1. BaFe3(PO4)3 in Imma: r2SCAN+U G 54.8 GPa, elastic modulus 142 GPa, ν 0.29, ρ 4.12 g/cm³, bulk modulus 114 GPa, elastic anisotropy (universal index) 0.18
2. RbCeP$_2$S$_6$ in P2$_1$/c: r2SCAN+rVV10 theoretical E$_g$ 0.97 eV
3. HgInBF$_4$ in C2/m: r2SCAN+rVV10 theoretical minimum direct band gap 1.00 eV, theoretical band gap with SOC 0.84 eV
4. Hf$_3$RhPd$_2$Ga$_3$ in P$\bar{6}$: r2SCAN imaginary part of the interband dielectric function at 3 eV 16, imaginary part of the interband dielectric function at 5 eV 11
5. RbAgPdF$_5$ in Imma: r2SCAN N(E$_F$) 0.23 per eV per atom
6. Ba$_3$VBS$_7$ in Pnma: r2SCAN+rVV10 average volume of barium atoms by Bader partitioning 26.5 Å3, average volume of vanadium atoms by Bader partitioning 9.4 Å3, average volume of boron atoms by Bader partitioning 4.7 Å3, average volume of sulfur atoms by Bader partitioning 30.8 Å3
7. Ti2Nb2GaC3 in P63/mmc: r2SCAN imaginary part of the interband dielectric function at 3 eV 13, imaginary part of the interband dielectric function at 5 eV 11
8. SrGa3 in P63/mmc: r2SCAN worst-axis resistivity scaling figure of merit ρ$_0$ × λ 22.2 ×10⁻¹⁶ Ω m²
9. Sr$_5$Ca in Pmmn: r2SCAN average volume of strontium atoms by Bader partitioning 49.4 Å3, average volume of calcium atoms by Bader partitioning 79.5 Å3
10. Sr16Cu8O23 in P-1: r2SCAN E(VB) − E(VB−1) in the spin channel of the valence-band maximum 0.36 eV
11. La$_2$NiCuBi$_4$ in P$\bar{4}$m2: r2SCAN+rVV10 magnitude of the Cu quadrupole coupling constant 1.70 MHz, max. NQR freq. (Cu) 0.849 MHz
12. K$_2$CaCl$_4$ in Pbam: r2SCAN+rVV10 potassium electric field gradient (V$_{zz}$) -1.24 ×10²¹ V/m², K-site field-gradient asymmetry parameter 0.89, magnitude of the K quadrupole coupling constant 1.80 MHz, max. NQR freq. (K) 1.01 MHz, calcium electric field gradient (V$_{zz}$) -1.93 ×10²¹ V/m², Ca-site field-gradient asymmetry parameter 0.93
13. V$_2$MoCo in P4/mmm: r2SCAN real part of the dielectric constant at a wavelength of 633 nm -3.1, imaginary part of the dielectric constant at a wavelength of 633 nm 40
14. Ti6Al2N in P-3m1: r2SCAN worst-axis resistivity scaling figure of merit ρ$_0$ × λ 49.7 ×10⁻¹⁶ Ω m²
15. Hf$_6$RuSn$_2$ in P$\bar{6}$2m: r2SCAN E$_{form}$ -0.43 eV atom⁻¹
16. K$_6$SrO$_4$ in P6$_3$mc: r2SCAN E$_{form}$ -1.47 eV atom⁻¹
17. Pb$_4$La$_2$O$_7$ in P$\bar{1}$: r2SCAN+rVV10 electron effective mass along an axis tilted 5 degrees from [1$\bar{1}$0] 0.53 m_0, electron effective mass along an axis tilted 6 degrees from [110] 0.68 m_0, out-of-plane (⊥ ab) electron effective mass m* 26 m_0
18. Cu$_2$Au$_4$AlSn in R$\bar{3}$m: r2SCAN reflectance at a wavelength of 450 nm 64 %, reflectance at a wavelength of 550 nm 66 %, reflectance at a wavelength of 633 nm 69 %, reflectance at a wavelength of 650 nm 70 %
19. CaPd$_3$V$_4$O$_{12}$ in R$\bar{3}$: r2SCAN+U Pugh's ductility index (B/G) 2.17, longitudinal sound velocity 7.69 km/s, transverse elastic wave velocity v$_t$ 4.11 km/s, Debye velocity 4.59 km/s, Debye temp. 630 K, amorphous limit of the lattice thermal conductivity 1.9 W m-1 K-1
20. Sr$_4$Pd$_4$Al in P4$_2$/n: r2SCAN volume per atom 27.1 A^3/atom
21. Mg$_2$SnN in R$\bar{3}$m: r2SCAN N(E$_F$) 0.24 per eV per atom
22. C$_{16}$H$_{12}$N$_2$O$_6$Zn in P$\bar{1}$: r2SCAN+rVV10 shifted to the HSE06 gap photon energy at which the direct absorption coefficient reaches 1 μm⁻¹ 4.02 eV, theoretical absorption onset relative to the band gap 0.25 eV, photon energy at which the direct absorption coefficient reaches 10 μm⁻¹ 4.18 eV, coefficient of direct absorption for 589 nm light 0.00 per μm, η$_{max}$ of an ideal 0.5 μm thick solar cell (direct transitions only) 0.0 %
23. Sc$_2$RhSi$_3$ in P6$_3$/mmc: r2SCAN real part of the dielectric constant at a wavelength of 633 nm 3.2, imaginary part of the dielectric constant at a wavelength of 633 nm 26
24. RbCaCoCl5 in C2/c: r2SCAN+U+rVV10 rubidium 4p occupation number per atom 6.0, occupied Rb 4p band center relative to the valence band maximum -8.48 eV, cobalt 3d occupation number per atom 7.2, occupied Co 3d band center relative to the valence band maximum -2.66 eV, chlorine 3p occupation number per atom 5.7, occupied Cl 3p band center relative to the valence band maximum -1.42 eV
25. CsCdAsO$_4$ in P2$_1$/m: r2SCAN with spin–orbit coupling valence-band spin splitting 0.00 meV, k-linear spin-splitting coefficient of the valence band 0.00 eV Å, conduction-band spin splitting Δ$_c$ 0.00 meV, spin-splitting strength α in the conduction band 0.00 eV Å
26. Zn$_2$CrSbO$_6$ in P2$_1$/m: HSE06 theoretical minimum direct band gap 3.28 eV, theoretical band gap with SOC 3.18 eV
27. ScNbC in Pmmn: r2SCAN K$_0$ 125 GPa
28. Li$_2$PdAl in F$\bar{4}$3m: r2SCAN reflectance at a wavelength of 450 nm 70 %, reflectance at a wavelength of 550 nm 83 %, reflectance at a wavelength of 633 nm 87 %, reflectance at a wavelength of 650 nm 88 %
29. ScZrCoZn in F$\bar{4}$3m: r2SCAN local magnetic moment on Sc -0.26 μB, local magnetic moment on Zr -0.27 μB, local magnetic moment on Co 1.61 μB
30. Pr$_3$Tl in Pm$\bar{3}$m: r2SCAN (remark: metallic, and in good metals electrons carry most of the heat) Pugh's ductility index (B/G) 1.79, longitudinal sound velocity 2.96 km/s, transverse elastic wave velocity v$_t$ 1.68 km/s, Debye velocity 1.86 km/s, Debye temp. 175 K, amorphous limit of the lattice thermal conductivity 0.35 W m-1 K-1
31. Mn$_4$Pd$_5$Cu in Pmmm: r2SCAN manganese 3d occupation number per atom 5.4, normalized first moment of the occupied Mn 3d projected density of states about E$_F$ -3.38 eV, palladium 4d occupation number per atom 9.4, normalized first moment of the occupied Pd 4d projected density of states about E$_F$ -3.22 eV, copper 3d occupation number per atom 9.8, normalized first moment of the occupied Cu 3d projected density of states about E$_F$ -2.16 eV
32. CuZnP2O7 in P-1: r2SCAN shifted to the HSE06 gap principal refractive index at 589 nm (axis nearly normal to the ab plane) 1.64, real part of the refractive index at 589 nm with the electric field 8° off the a axis 1.74, 589 nm refractive index along an indicatrix axis inclined at 3° to b 1.74